First-principles data

At the HSE06 level, rhombohedral Sc3GaO6 (R-3, no. 148) shows a calculated direct band gap of 6.37 eV and a calculated band gap including spin-orbit coupling of 6.26 eV.
According to r2SCAN, the orthorhombic Pr3AsSe2 (103) surface (Immm, no. 71) has an electron work function of 2.73 eV.
At the HSE06 level, monoclinic Ba3Ga3N5 (C2/c, no. 15) shows a calculated band gap of 2.60 eV.
At the r2SCAN level, monoclinic zirconium nitride fluoride (P21/c, no. 14) shows a G-modulus of 66 GPa and a Young modulus of 173 GPa.